Calculated properties

[GGA-PBEsol] Pb3CdSTe3 (R3m) (remark: without LO-TO splitting): highest optical phonon frequency at Γ = 187 cm-1
[r²SCAN] D022 NbAl3 (I4/mmm), -0.8% biaxial strain in the (110) plane (remark: without LO-TO splitting): highest optical phonon frequency at Γ = 380 cm-1
[r2SCAN+D3(BJ)] Cd2SCl2 (P-3m1) (remark: without LO-TO splitting): highest optical phonon frequency at Γ = 271 cm-1
[GGA-PBEsol] TlScTe2 (R3m) (remark: without LO-TO splitting): highest optical phonon frequency at Γ = 238 cm-1
[LDA] ScSnTe (P4/nmm), +1% biaxial strain parallel to (001), zero out-of-plane strain (remark: without LO-TO splitting): highest optical phonon frequency at Γ = 197 cm-1
[PET-MAD-S 1.6 (machine-learned potential)] LaNiO3 (Imma) (remark: without LO-TO splitting): highest optical phonon frequency at Γ = 597 cm-1
[HSE] La3RuZn2 (P4/mmm) (remark: without LO-TO splitting): highest optical phonon frequency at Γ = 138 cm-1
[r2SCAN+D4] Ca2LiO2Br (R-3m) (remark: without LO-TO splitting): highest optical phonon frequency at Γ = 817 cm-1
[rVV10] CoBr3 (C2/m), lattice parameters set to IrBr3 values (remark: without LO-TO splitting): highest optical phonon frequency at Γ = 263 cm-1
[GGA-PBEsol] MgCu2GeSe4 (I-42m), +3% uniaxial strain along [001], other dimensions held (remark: without LO-TO splitting): highest optical phonon frequency at Γ = 279 cm-1
[r²SCAN] hexagonal perovskite BaNiO3, under biaxial strain of +2% in the (0001) plane (remark: without LO-TO splitting): highest optical phonon frequency at Γ = 641 cm-1
[r²SCAN] NbAsS (Immm), [001] axis strained by +3%, remaining dimensions unchanged (remark: without LO-TO splitting): highest optical phonon frequency at Γ = 302 cm-1
[HSE] Ti4Ga3 (P6/mmm) (remark: without LO-TO splitting): highest optical phonon frequency at Γ = 345 cm-1
[GGA-PBEsol] SrCaAu2Ga2 (P-3m1), [1-100] axis strained by +1.5%, remaining dimensions unchanged (remark: without LO-TO splitting): highest optical phonon frequency at Γ = 206 cm-1
[HSE] HfPdAgAl (F-43m) (remark: without LO-TO splitting): highest optical phonon frequency at Γ = 222 cm-1
[GGA-PBEsol] HfZr2Pd (P4/mmm) (remark: without LO-TO splitting): highest optical phonon frequency at Γ = 189 cm-1
[MACE-MPA-0 (machine-learned potential)] MgZn2In2Se6 (P1), -1% biaxial strain in the (100) plane (remark: without LO-TO splitting): highest optical phonon frequency at Γ = 281 cm-1
[GGA-PBEsol] LuTaS4 (C2/c), +0.5% uniaxial deformation along [001] (remark: without LO-TO splitting): highest optical phonon frequency at Γ = 433 cm-1
[HSE] LaCu2Zn2 (I4/mmm), under biaxial strain of +2% in the (110) plane (remark: without LO-TO splitting): highest optical phonon frequency at Γ = 166 cm-1
[PET-OMAD-S (machine-learned potential)] In4Ga3As7 (R3m) (remark: without LO-TO splitting): highest optical phonon frequency at Γ = 254 cm-1
[r2SCAN+rVV10] Sn2WS5Se (P3m1) (remark: without LO-TO splitting): highest optical phonon frequency at Γ = 376 cm-1
[PET-MAD-S 1.6 (machine-learned potential)] LuSi (Cmcm) (remark: without LO-TO splitting): highest optical phonon frequency at Γ = 343 cm-1
[GGA-PBEsol] ThCr2Si2-type SrCo2Si2 (remark: without LO-TO splitting): highest optical phonon frequency at Γ = 398 cm-1
[r²SCAN] Al3As2Sb (I-4m2), under biaxial strain of +0.75% in the (110) plane (remark: without LO-TO splitting): highest optical phonon frequency at Γ = 373 cm-1
[HSE] TaCo2Al (Fm-3m), under biaxial strain of -2.25% in the (001) plane (remark: without LO-TO splitting): highest optical phonon frequency at Γ = 340 cm-1
[r²SCAN] Ir2CoNi (C2/m), +1.5% uniaxial deformation along [100] (remark: without LO-TO splitting): highest optical phonon frequency at Γ = 250 cm-1
[r²SCAN] BaCa2S3 (Immm) (remark: without LO-TO splitting): highest optical phonon frequency at Γ = 253 cm-1
[GGA-PBEsol] InNiBi (F-43m) (remark: without LO-TO splitting): highest optical phonon frequency at Γ = 145 cm-1
[MACE-MPA-0 (machine-learned potential)] Mg2NiSi (P63/mmc) (remark: without LO-TO splitting): highest optical phonon frequency at Γ = 339 cm-1
[AM05] Cs3SeO4H (P-43m), on the lattice of Cs3SO4H (remark: without LO-TO splitting): highest optical phonon frequency at Γ = 825 cm-1
[r²SCAN] Ni3AgN (Pm-3m), -3% biaxial strain in the (001) plane (remark: without LO-TO splitting): highest optical phonon frequency at Γ = 640 cm-1
[GGA-PBEsol] GaSnSb (P-3m1), -1.5% uniaxial strain along [1-100] (remark: without LO-TO splitting): highest optical phonon frequency at Γ = 239 cm-1